Compound; Space group; Theory; Remark; Highest optical phonon frequency at Γ [1/cm]
Al4Sc3YGe4; Cm; SevenNet-0 (machine-learned potential); without LO-TO splitting; 294
OsSrCs2O6; Fm-3m; r2SCAN meta-GGA; without LO-TO splitting; 821
Ga5NP4; Imm2; PET-MAD-S 1.6 (machine-learned potential); without LO-TO splitting; 567
InNb4SiC2; P-6m2; MACE-MPA-0 (machine-learned potential); without LO-TO splitting; 508